Computed values

r²SCAN+rVV10 run on a free-standing (001) film of 6 cation layers cut from tetragonal (P42/nmc) ZrO2, indexed on a 3.6 × 3.6 × 5.2 Å cell, with 4 H2O taken up on each face per 26 Å² cell (remark: not checked against measurements; it may have no barrier to the lower form; only metastable) finished: distance between cation planes 1 and 2, counting inward from the surface (average of top and bottom faces) = 2.595 Å, distance between cation planes 2 and 3, counting inward from the surface (average of top and bottom faces) = 2.600 Å, distance between cation planes 3 and 4, counting inward from the surface (average of top and bottom faces) = 2.600 Å
r²SCAN+rVV10 run on freestanding (112)-oriented tetragonal HfO2 (P42/nmc) thin film with a thickness of 8 cation layers, indices w.r.t. 3.6×3.6×5.2 Å cell, O swapped for 2 F on both sides, 1× per side per 36 Å² (remark: not checked against measurements; it may have no barrier to the lower form; only metastable) finished: distance between cation planes 1 and 2, counting inward from the surface (average of top and bottom faces) = 1.618 Å, distance between cation planes 2 and 3, counting inward from the surface (average of top and bottom faces) = 1.921 Å, distance between cation planes 3 and 4, counting inward from the surface (average of top and bottom faces) = 1.777 Å, distance between cation planes 4 and 5, counting inward from the surface (average of top and bottom faces) = 1.861 Å